Task: estimate the HSE06 result for Ni₂As (space group Immm).
Answer: calculated energy gap 0.00 eV

Task: estimate the PBEsol result for YAg4Zn2 (space group I4/mmm).
Answer: V/N 17.6 Å^3/atom

Task: estimate the PBEsol result for AlAgGeSe₄ (space group I-4).
Answer: mean high-frequency relative permittivity 8.835 and static refractive index n(0) averaged over directions 2.972

Task: estimate the optB88-vdW result for PtTa (space group Pmma).
Answer: heat of formation -0.62 eV per atom

Task: estimate the PBEsol result for Zn5S4Te (space group I-4m2).
Answer: heat of formation -0.69 eV per atom

Q: What does r2SCAN give for Ga₄Zn₂InMgBa₂ (space group C222) ((001) biaxial strain, ε = -1.5%)?
A: The E(ε) − E(0) is 3.484 meV/atom and the half-trace of the in-plane stress tensor (compression negative) is -1.607 GPa.

Q: What does r²SCAN-L give for L12 Rh₃Nb ((110) biaxial strain, ε = +3%)?
A: The calculated energy gap is 0.00 eV.

Q: What does PBEsol+DMFT give for Rh₃Ca₂As (space group R-3m) ((0001) biaxial strain, ε = -0.5%)?
A: The calculated energy gap is 0.00 eV.

Q: What does EAM (force field) give for Ni₃Ti₄ (space group P6/mmm)?
A: The GH is 48.10 GPa, the VRH Young's modulus is 128.2 GPa, the c11 is 230.4 GPa, the c12 is 101.1 GPa, the c13 is 59.98 GPa and the c33 is 244.1 GPa.

Q: What does PBEsol give for GaSrH₅ (space group F-43m) (cell parameters taken from BaGaH₅)?
A: The calculated Eg^dir is 2.514 eV.

Q: What does PET-OMAD-S+D3(BJ) (machine-learned potential) give for tetragonal strontium hafnium oxide?
A: The V/N is 13.2 Å^3/atom.

Q: What does M11 give for Mg2CdHgTe4 (space group P3m1)?
A: The calculated energy gap is 5.35 eV.

Task: estimate the r2SCAN result for GaSr₃O (space group Pm-3m).
Answer: density 4.311 g cm⁻³, mean nearest-neighbour distance 2.772 Å, a 5.120 Å and avg. NN distance at the Ga site (12 neighbors) 3.621 Å

Task: estimate the r2SCAN result for Ag₈Zr₃Hf (space group Immm) (cell parameters taken from HfZr₃Pd₈).
Answer: mean nearest-neighbour distance 2.792 Å and avg. NN distance at the Ag site (10 neighbors) 2.837 Å

Q: What does revTPSS give for WRu2Zn (space group Fm-3m)?
A: The heat of formation is -0.12 eV per atom.

Task: estimate the PBEsol result for AuSn₂I₇ (space group P-1) (remark: doubtful).
Answer: mean high-frequency relative permittivity 10.23 and static refractive index n(0) averaged over directions 3.199